Calculated properties

When 4H-SiC(000-1), with one H on each top C atom, after adsorbing 1.0 O per nm² (0.98 nm² cell) is calculated with r2SCAN+rVV10 (remark: a rebuilt layer, which a real surface needn't reach; from a provisional projection; on the hexagonally stacked one of this polytype's two terraces), the mean ICOHP of the intact back bonds to C before the modification (surface Si bonded to 1 O of the added atoms) is -7.16 eV and the mean ICOHP of the intact back bonds to C after the modification (surface Si bonded to 1 O of the added atoms) is -7.65 eV.